Computed values

Task: estimate the r2SCAN result for the (3 1 0) surface of W4Mo in I4/m.
Answer: specific surface energy 3.42 J m-2